bare monoclinic HfO2(001), ordered monolayer of the carboxylic acid C7H5F9O2 (R-COOH → RCOO* + H*, R = 1H,1H,2H,2H-perfluorohexyl, H* on a surface anion), 1.9 molecules per nm², 1 per cell
functional: optB88-vdW on rev-vdW-DF2 geometries
remark: not checked against measurements; the surface may rebuild to a lower form; includes a rearrangement of the surface
reaction energy per molecule (from the uncoated surface and the gas, negative if favourable): -3.64 eV

h-BN [P63/mmc], Mg on B's site next to N on B's site, at the measured lattice, charge +2, spin 1/2, about C1 symmetry
functional: DD-PBE0 on HSE06 geometries
net spin on all the B atoms: 0.02 electrons
net spin on all the Mg atoms: 0.00 electrons
net spin on all the N atoms: 0.98 electrons

Cl/Al(110) at a coverage of 6.7 atoms/nm², recoil ejection of Al from the surface, kick along the outward normal to the Al atom, which has 7 Al-Al and 2 Al-Cl bonds to the surface and lies 2.08 Å below the highest atom, 0.90 nm² cell at 0 K
functional: r2SCAN meta-GGA
mean length of its Al-Al bonds to the surface (before the kick): 2.85 Å
mean length of its Al-Cl bonds to the surface (before the kick): 2.44 Å
Bader charge of the kicked Al (before the kick): 0.72 e
mean Bader charge of the Al bonded to it (before the kick): 0.14 e
mean Bader charge of the Cl bonded to it (before the kick): -0.85 e

monoclinic zirconium(IV) oxide, carbon-hafnium pair (C_O–Hf_Zr), charge -1, spin 1/2, on the O site with 4 Zr at a mean 2.21 Å, about C1 symmetry, nucleus: O with 1 Hf at 2.15 Å and 3 Zr at 2.19 to 2.26 Å, 2.69 Å from the atom with the most spin
functional: HSE06 hybrid DFT
remark: this charge is never the stable one
isotropic ¹⁷O hyperfine coupling a: -9.08 MHz
axial ¹⁷O hyperfine coupling b (A∥ = a + 2b): -4.94 MHz
quadrupole coupling eQVzz/h of ¹⁷O: -0.69 MHz
field-gradient asymmetry η: 0.54
net spin on the atom (in its Voronoi cell): 0.031 electrons
net s spin on the atom (in its PAW sphere): 0.001 electrons